First-principles data

Ga4Te3Se3 (space group P1)
functional: r²SCAN+rVV10
bulk modulus: 33 GPa